With r2SCAN meta-GGA, we obtain for HgZn7S6Te2 (space group P3m1) (+2% biaxial strain in the (0001) plane) (remark: doubtful) a lattice thermal conductivity parallel to c (300 K) of 1.648 W/m·K.
With DFT (PBEsol), we obtain for tetragonal Ga2AlAs3 (space group I-4m2) (at 0.5 GPa) (remark: doubtful: two programs disagree under PBEsol) a lattice thermal conductivity parallel to c (300 K) of 25.78 W/m·K.
Calculations on rhombohedral CuGePS (space group R3m) with DFT (PBEsol) (remark: doubtful) yield a lattice thermal conductivity parallel to c (300 K) of 21.59 W/m·K.
With DFT (PBEsol), we obtain for rhombohedral ordered Hg0.8Zn0.2S (space group R3m) (remark: doubtful) a lattice thermal conductivity parallel to c (300 K) of 0.809 W/m·K.
Calculations on hexagonal Ag2GaAlO4 (space group P-6m2) with DFT (PBEsol) (remark: doubtful) yield a lattice thermal conductivity parallel to c (300 K) of 20.69 W/m·K.
With r2SCAN meta-GGA, we obtain for trigonal Hf2TiGeC4 (space group P3m1) (remark: doubtful) a lattice thermal conductivity parallel to c (300 K) of 11.80 W/m·K.
With r2SCAN meta-GGA, we obtain for hexagonal magnesium cyanamide (space group P6_3/mmc) (+1.5% shear strain between [1-100] and [11-20]) (remark: doubtful) a lattice thermal conductivity parallel to c (300 K) of 20.58 W/m·K.
Calculations on trigonal Cd3HgSe3Te (space group P3m1) with DFT (PBEsol) (remark: doubtful) yield a lattice thermal conductivity parallel to c (300 K) of 1.139 W/m·K.
As measured, unstrained BN (hexagonal, P63/mmc) has a thermal conductivity of 3 W/(m K) (along c, approximate value). Calculations on r-BN (space group R3m) (+1% uniaxial strain along [11-20]) with rev-vdW-DF2 (remark: doubtful) yield a lattice thermal conductivity parallel to c (300 K) of 8.774 W/m·K.
Calculations on CuHg2AlS4 (space group I-4) with r2SCAN meta-GGA (remark: doubtful) yield a lattice thermal conductivity parallel to c (300 K) of 0.925 W/m·K.
Calculations on rhombohedral CuGeAsSe (space group R3m) with r2SCAN meta-GGA (remark: doubtful: two programs disagree under PBEsol; metallic, and in good metals electrons carry most of the heat; the lattice part leaves out scattering by electrons, so may be too high) yield a lattice thermal conductivity parallel to c (300 K) of 12.11 W/m·K.
Calculations on rhombohedral Zn7S5Te2 (space group R3m) with r2SCAN meta-GGA (remark: doubtful) yield a lattice thermal conductivity parallel to c (300 K) of 6.683 W/m·K.